| Compound | Symmetry | Theory | Remark | E_form [eV atom⁻¹] |
|---|---|---|---|---|
| TiTaNbIr | F4̄3m, #216 | DFT-LDA | doubtful: it includes the strain energy of another functional's geometry | -0.5 |